Calculations on Cs2GaH3P4O14 (No. 14) with r²SCAN yield a field gradient Vzz (Cs) of -4.97 ×10²¹ V/m², a field gradient's asymmetry (Cs) of 0.32, a quadrupole coupling size (Cs) of 0.412 MHz, a highest NQR line (Cs) of 0.087 MHz, a field gradient Vzz (Ga) of 1.32 ×10²¹ V/m² and a field gradient's asymmetry (Ga) of 0.46.
With r2SCAN+rVV10 shifted to the HSE06 gap, we obtain for BaSmAuTe3 (Cmcm) a refractive index at long wavelengths of 2.99, an electronic permittivity of 8.96, a refractive index at 589 nm of 3.51, a birefringence at long wavelengths of 0.082, a birefringence at 589 nm of 0.126 and an onset of direct absorption at 1 per μm of 1.79 eV.
Calculations on Hf3NiIr2Ga2Al (No. 38) with r²SCAN yield a formation energy of -0.88 eV/atom.
With r²SCAN, we obtain for Nb2Au2Al (No. 65) an interband ε2 (3 eV) of 17 and an interband ε2 (5 eV) of 9.6.
With r2SCAN+rVV10, we obtain for Sn3AsS6 (No. 11) a field gradient Vzz (As) of -14.9 ×10²¹ V/m², a field gradient's asymmetry (As) of 0.01, a quadrupole coupling size (As) of 112 MHz and a highest NQR line (As) of 56.1 MHz.
With r²SCAN, we obtain for CaAgAs (No. 129) a mean Bader basin volume (Ca) of 14.2 Å³, a mean Bader basin volume (Ag) of 19.4 Å³ and a mean Bader basin volume (As) of 32.1 Å³.
With r²SCAN, we obtain for La2PdPt4As3 (No. 115) a permittivity at 633 nm (ε1) of 4.9 and a permittivity at 633 nm (ε2) of 17.
With r2SCAN+rVV10, we obtain for BaNiAs (Pnma) an electrons per atom (filled shells, Ba 5p) of 6.0, a band centre from the Fermi level (filled shells, Ba 5p) of -13.96 eV, an electrons per atom (filled shells, Ni 3d) of 9.0, a band centre from the Fermi level (filled shells, Ni 3d) of -1.77 eV, an electrons per atom (filled shells, As 4s) of 1.7 and a band centre from the Fermi level (filled shells, As 4s) of -11.09 eV.
Calculations on C14H12MnNO3 (No. 2) with r2SCAN+rVV10 yield a mean Bader basin volume (N) of 10.9 Å³, a mean Bader basin volume (H) of 6.6 Å³, a mean Bader basin volume (Mn) of 9.0 Å³, a mean Bader basin volume (C) of 9.9 Å³ and a mean Bader basin volume (O) of 19.7 Å³.
Calculations on La5PtTe4 (No. 139) with r2SCAN+rVV10 yield a nearest neighbours (La–Pt) of 2.79 Å and a nearest neighbours (La–Te) of 3.23 Å.
With r2SCAN+U, we obtain for SrMn(CO3)2 (R-3) a formation energy of -2.18 eV/atom.
Calculations on YSc2Al2 (No. 63) with r²SCAN yield a formation energy of -0.36 eV/atom.
Calculations on Au2Sn2Sb (Cc) with HSE yield a theoretical band gap of 0.00 eV.
Calculations on La4RhPtBr2 (No. 10) with r2SCAN+rVV10 yield a mean interband ε2 from 800 to 2500 nm of 18.
Calculations on SrAu4Sn12 (No. 204) with r²SCAN yield a theoretical band gap of 0.00 eV.
With r2SCAN+SOC, we obtain for Sr2ZnSbAs (No. 11) a valence spin splitting of 0.00 meV, a valence spin splitting coefficient α of 0.00 eV Å, a conduction spin splitting of 0.00 meV and a conduction spin splitting coefficient α of 0.00 eV Å.